DFT results

| Formula | System | Method | Remark | Result |
|---|---|---|---|---|
| P-site-doped InP (F-43m) with 6.1×10²⁰ Bi atoms per cm³ (3.12% of that sublattice) | neutral dopants in a periodic supercell, lattice constants fixed at the undoped r2SCAN+rVV10 values, without SOC | r²SCAN | the same calculation in HSE06 missed its lab check | calculated Δ(EC − EV) on doping for the host-like band edges -0.102 eV |
| a-HfO2/a-Al2O3 stack | Hf atom (bonded to 6 O at 1.99 to 2.25 Å; 5.1 Å into the amorphous HfO2 from the interface) in a stack | PBEsol ΔSCF on HSE06 geometries | atoms' shifts narrowly missed their lab check; one small model of the interface; the frozen core made Hf's shifts 21% too large in test molecules | ΔEB(Hf 4f) referenced to the average line position inside the a-HfO2 layer 0.19 eV; initial-state Hf 4f CLS (vs. a-HfO2 interior average) 0.20 eV; Hf 4f binding-energy shift due to final-state effects (reference: average line inside the amorphous HfO2 film) -0.01 eV |
| the gas-phase dissociative ionization e⁻ + IrOI2 → IrI2⁺ + O + 2 e⁻ | - | r²SCAN-D4//ωB97X-D3(BJ) | not checked against measurements; a ground state's spin is unsure | thermochemical reaction threshold ΔE(0 K) 13.68 eV |
| α-AlF3(01-12) with a single AlF3 ad-unit | reaction Al* + 3 F* + 3 HCl(g) → AlCl3(g) + 3 HF(g) at the added Al atom (originally bonded to 5 F), A = 1.92 nm² per surface cell | RPBE//r²SCAN+rVV10 | r2SCAN+rVV10 missed its lab check on which materials etch | energy change of the overall reaction per etched atom 2.43 eV |
| pair of neutral Ba and Hf atoms in vacuum | lowest-energy state found, with respect to the isolated atoms | scalar-relativistic PBE0 | not checked against measurements; lacks spin-orbit coupling, which matters here | interatomic potential at 1.1 Å 201.1 eV; interatomic potential at 1.2 Å 133.9 eV; interatomic potential at 1.3 Å 90.32 eV; interatomic potential at 1.4 Å 60.73 eV; interatomic potential at 1.5 Å 40.84 eV; interatomic potential at 1.6 Å 27.48 eV |
| gas-phase reaction GeH3(OiPr) → GeH4 + Me2CO | - | transition-state theory on r²SCAN-D4//PBE0-D3(BJ) | not checked against measurements | common logarithm of the unimolecular rate coefficient in the high-pressure limit (s⁻¹), 200 °C -14.1; common logarithm of the unimolecular rate coefficient in the high-pressure limit (s⁻¹), 300 °C -9.4; common logarithm of the unimolecular rate coefficient in the high-pressure limit (s⁻¹), 400 °C -6.1 |
| inward hopping of H at the Pd (111) facet | hydrogen coverage 1.7 nm⁻², from the most favorable site on the surface to the most favorable one at most 2.15 Å beneath it, neglecting quantum tunneling | rev-vdW-DF2 + harmonic transition-state theory | - | log10 k (k in s⁻¹) at 200 °C 8.6; log10 k (k in s⁻¹) at 300 °C 9.4; log10 k (k in s⁻¹) at 400 °C 9.9 |
| aqueous oxidation of the Ge-Ge bond of GeH3-GeH3 (a cluster model of germanium) by H2O2 | 3 additional explicit water molecules, 1 M etchant, single-step oxidation | ωB97M-V/SMD//B3LYP-D4 | this method missed its lab check; B3LYP-D4 and ωB97M-V disagree, so the saddle may be misplaced; probably too high, as this functional overestimates saddles with a long O-O bond; ωB97M-V's barriers for Ge and SiGe are far above those from measured etch rates | effective activation Gibbs energy at 25 °C (maximum rise above the lowest preceding minimum, reactants included) 183.1 kJ mol⁻¹; lg(k/s⁻¹) per bond from Eyring theory at 25 °C and c(etchant) = 1 mol/L -19.3; log10 of the dilute-limit bimolecular TST rate constant per bond in M⁻¹ s⁻¹ at 25 °C -19.3 |
| clean TiN(100) | reaction [C4H9S]* + WCl5 → Cl* + [C4H9S]WCl4 at a full inhibitor layer of butanethiol (bound by BuSH → C4H9S* + ½ H2; 5.6 per nm²), less one molecule per cell,, slab cell with a surface area of 1.78 nm² | rev-vdW-DF2//r²SCAN+rVV10 | not checked against measurements; from a constrained structure, not a true saddle; the reference layer relaxed to a lower form; the top may be a constrained point on the way into the layer | energy of the transition state with respect to the separated reactants 0.41 eV |
| non-crystalline Ta2O5 | one H2O molecule | transition-state theory on PBE0-D3(BJ) on r²SCAN+rVV10 geometries | not checked against measurements; a learned potential made the glass; for the intact gas, which may also react with the glass; uncertain by an order of magnitude or more; a real film may be far more permeable; in some cells a lower path may be missing, or the top is approximate, as no saddle converged, or the gas reacts beyond the saddle, or one of the path's saddles is unconfirmed, so the barrier may be too low | log10 permeability in mol/(m s Pa) at 200 °C (dilute-gas limit, median of 5 cells) -26.8; log10 permeability in mol/(m s Pa) at 400 °C (dilute-gas limit, median of 5 cells) -23.4 |
| O vacancy near the interface of amorphous HfO2 on one-layer WSe2 | interface 2, depth 2.0 Å into a-HfO2, 3 hafnium neighbors | HSE06+D3(BJ) | one site in one model; the defect moves or rebonds away from this site | net spin magnetic moment in charge state 0 0.00 μB; shortest Hf-Hf distance across the vacancy in charge state 0 3.42 angstrom |
| Ru(0001) (clean surface) | reaction RuCp2 → C10H9Ru* + H* (by C-H scission; RuCp2 = bis(cyclopentadienyl)ruthenium) at a full inhibitor layer of acetic acid (bound by AcOH → C2H3O2* + ½ H2; 7.6 per nm²), less one molecule per cell,, cell footprint 1.57 nm², gas pressure set to 10 Pa | transition-state theory on rev-vdW-DF2//r²SCAN+rVV10 | not checked against measurements; assumes that the H is carried off; with estimated vibrations | log10(r_net / s⁻¹) per site at 150 °C, competing reactions neglected -29.1; log10(r_net / s⁻¹) per site at 250 °C, competing reactions neglected -23.7; log10(r_net / s⁻¹) per site at 350 °C, competing reactions neglected -19.9 |
| substitutional silicon on an tantalum site in a-TaN | mean across local environments, one per site | r²SCAN | not checked against measurements; a learned potential made the glass | substitution energy with bulk Si and bulk Ta as reference states 1.81 eV |
| polar orthorhombic (Pca21) Hf0.5Zr0.5O2 with Mg on 6.25% of the cation sites and compensating vacancies on 3.12% of the O sites | (001) film at 0% biaxial strain, one quasi-random Hf15Zr15Mg2O62 cell, single domain, axis 1 the long one and 3 along the polarization as counted from fluorite | LDA | not checked against measurements | piezoelectric stress constant e33 -0.76 C/m2; piezoelectric stress constant e31 0.10 C/m2; piezoelectric stress constant e32 -1.00 C/m2; piezoelectric stress constant e15 0.19 C/m2; piezoelectric stress constant e24 0.91 C/m2 |
| interstitial oxygen in amorphous InGaZnO4 | site whose relaxed q = 0 state is a peroxy group, bonds in Å: first O to Ga 1.88 and Zn 2.07, second O to Zn 2.00 and 2.22 | r²SCAN | a learned potential made the glass; not checked against measurements, and a related check on crystals missed; a single hole may be bound too weakly; one site in one model; includes a lasting rearrangement of the glass | (1−/2−) level's depth below the conduction band minimum 1.07 eV; (1−/2−) level relative to the valence band maximum 0.37 eV |
| pair of neutral Sr and Hg atoms in vacuum | b = 0 trajectory on the lowest electronic state found, as a function of relative translational energy | scalar-relativistic PBE0 | not checked against measurements | internuclear separation at closest approach for E = 1 eV 2.662 angstrom; internuclear separation at closest approach for E = 3 eV 2.307 angstrom; internuclear separation at closest approach for E = 10 eV 1.888 angstrom; internuclear separation at closest approach for E = 30 eV 1.549 angstrom; internuclear separation at closest approach for E = 100 eV 1.228 angstrom; internuclear separation at closest approach for E = 300 eV 0.972 angstrom |
| the reaction WO2Br* → WO2* + Br* on W(110) | - | RPBE//rev-vdW-DF2 | an earlier saddle may be higher | activation barrier relative to the adsorbed reactant 0.59 eV |
| the reaction SiCl2CH2CHCH2* → SiClCH2CHCH2* + Cl* on Co/Si-terminated CoSi(100) | - | RPBE//rev-vdW-DF2 | not checked against measurements | ΔE_rxn (species adsorbed separately) 0.20 eV |
| MgCu2-type HfMo2 | single-crystalline, (001) top surface, I ∥ [110], specularity parameter p = 0 at all surfaces | r²SCAN + a Boltzmann size-effect model | not checked against measurements; its bulk resistivity comes from a calculation that missed its lab check | ρ_film (5 nm, 295 K) 22.9 μΩ cm; ρ_film (10 nm, 295 K) 17.9 μΩ cm; ρ_film (20 nm, 295 K) 14.9 μΩ cm |
| gaseous GeH3(vinyl)⁺ | doublet, cation of: vinylgermane | ωB97X-D3(BJ) | - | widest H–Ge–H angle 116 ° |
| gaseous NBr | name: nitrogen monobromide | ωB97X-D3(BJ) | - | N Hirshfeld charge -0.11 e; Br Hirshfeld charge 0.11 e; Hirshfeld Nα − Nβ for the N atom 1.62; Hirshfeld Nα − Nβ for the Br atom 0.38 |
| zinc-blende Si0.5Ge0.5 | S_Si, ordered phase of the alloy, minimum-energy defect configuration at each q | HSE06 | not checked against measurements | ε(+2/+1) − E_VBM at ΔV/V = -1.5% (hydrostatic) 0.386 eV; ε(+2/+1) − E_VBM at ΔV/V = +1.5% (hydrostatic) 0.389 eV; CTL (+2/+1) referenced to the valence band edge, -2% in-plane biaxial strain on (001) 0.273 eV; CTL (+2/+1) referenced to the valence band edge, +2% in-plane biaxial strain on (001) 0.206 eV; thermodynamic transition level ε(+2/+1) relative to the valence band maximum, uniaxial stress along [110] giving -1% strain 0.311 eV; thermodynamic transition level ε(+2/+1) relative to the valence band maximum, uniaxial stress along [110] giving +1% strain 0.340 eV |
| heavily selenium-doped InP (F-43m, 1.2×10²¹ dopant atoms/cm³ on 6.25% of the phosphorus sites) | neutral dopants in a periodic supercell, lattice constants fixed at the undoped r2SCAN+rVV10 values, without SOC | HSE06 on r²SCAN geometries | not checked against measurements; the sampled k-points may miss some valleys | height of the Fermi level above the conduction band bottom in the undoped crystal with the same free-electron density and a uniform neutralising background 1.104 eV |
| gas-phase dissociative electron attachment e⁻ + ZrMeF3 → ZrMeF2 + F⁻ | - | B2GP-PLYP-D3(BJ)//ωB97X-D3(BJ) | not checked against measurements | thermochemical reaction threshold ΔE(0 K) 3.50 eV |